First-principles data

Compound, Space group, Case, Method, Long-time d-shell moment in the paramagnet (maximum over sites) [μB], Largest unscreened (instantaneous) d-shell local moment [μB]
Mn₂Cr₃AlS₈, R3̄m, "neutral vacancy on the sulfur sublattice (next to 1 Al, 2 Cr and 1 Mn), periodic cell with 28 atoms", PBEsol+DMFT, 4.867, 4.881
Hf2WTiO8, Pm, "Nb substituting for Hf (site 1 of 2), 1 in 4", PBEsol+DMFT, 0.304, 1.358